Simulation summary

| crystal | space group | case | method | remark | result |
|---|---|---|---|---|---|
| orthorhombic HfTiW<sub>14</sub> | Cmmm | neutral W vacancy (site 5 of 6), 32-atom cell | vdW-DF2 | - | N(E) within ~0.4 eV of E<sub>F</sub> 0.617 states/eV per atom |
| tetragonal Sr<sub>2</sub>Pd<sub>3</sub>ZnSi<sub>4</sub> | P-4m2 | As atom occupying a Si lattice site (site 2 of 3), 25% As | AM05 | - | N(E) within ~0.4 eV of E<sub>F</sub> 0.430 states/eV per atom |
| monoclinic Nb<sub>2</sub>Mo<sub>2</sub>S<sub>7</sub>Se | Pm | - | r²SCAN+D3(BJ)-ATM | - | N(E) within ~0.4 eV of E<sub>F</sub> 0.488 states/eV per atom |
| tetragonal YC2 | I4/mmm | - | DFT (LDA) | - | N(E) within ~0.4 eV of E<sub>F</sub> 0.267 states/eV per atom |
| tetragonal Nb<sub>2</sub>MoSi<sub>2</sub> | P4/mbm | - | DFT (LDA) | - | N(E) within ~0.4 eV of E<sub>F</sub> 0.648 states/eV per atom |
| hexagonal V<sub>4</sub>AuCuC<sub>2</sub> | P-6m2 | neutral vanadium vacancy (site 2 of 2), 32-atom cell | r²SCAN+SOC | - | N(E) within ~0.4 eV of E<sub>F</sub> 0.703 states/eV per atom |
| rhombohedral Zr<sub>2</sub>WMo<sub>3</sub> | R-3m | Ti atom occupying a W lattice site, 1 in 4 | DFT-HSE06 | - | N(E) within ~0.4 eV of E<sub>F</sub> 0.476 states/eV per atom |
| rhombohedral Ti<sub>3</sub>TaC<sub>2</sub> | R-3m | - | SOGGA | - | N(E) within ~0.4 eV of E<sub>F</sub> 0.670 states/eV per atom |
| trigonal SrInAlGe<sub>2</sub> | P3m1 | Ga atom occupying an Al lattice site, 1 in 9 | DFT-r2SCAN | - | N(E) within ~0.4 eV of E<sub>F</sub> 0.108 states/eV per atom |
| Zr5Si2As | Fmmm | - | DFT (LDA) | - | N(E) within ~0.4 eV of E<sub>F</sub> 0.838 states/eV per atom |
| MnPtNi2 | I-4m2 | Zn substituting for Mn, 1 in 8 | DFT-PBEsol | - | N(E) within ~0.4 eV of E<sub>F</sub> 1.245 states/eV per atom; spin polarization near the Fermi level 9.72 %; max. atomic spin moment m<sub>s</sub> 3.082 Bohr magnetons |
| cubic WCr<sub>3</sub> | Fm-3m | neutral O interstitial, 32-atom cell | DFT-PBEsol | doubtful | N(E) within ~0.4 eV of E<sub>F</sub> 0.815 states/eV per atom |
| Nb3W3Mo | Cm | neutral W vacancy (site 1 of 3), 28-atom cell | HISS | - | N(E) within ~0.4 eV of E<sub>F</sub> 0.569 states/eV per atom |
| tetragonal TiAu<sub>4</sub> | I4/m | - | DFT-PBEsol | doubtful: the average over energy may be far from the value at the Fermi level itself, and can even change the other way | N(E) within ~0.4 eV of E<sub>F</sub> 0.745 states/eV per atom |
| tetragonal AlPt<sub>5</sub>P | P4/mmm | - | revTPSS | - | N(E) within ~0.4 eV of E<sub>F</sub> 0.202 states/eV per atom |
| cubic BaFeAl<sub>3</sub> | Pm-3m | Os atom occupying a Fe lattice site, 1 in 7 | DFT-r2SCAN | - | N(E) within ~0.4 eV of E<sub>F</sub> 0.357 states/eV per atom |